r2SCAN with HSE06 band edges predicts that O vacancy in Ba5V3O12F [P63/m] (site 12i at 0.09 0.35 0.58, in the growth that favours it most) (remark: further charges may be stable) has a formation energy with the Fermi level at midgap of -0.01 eV.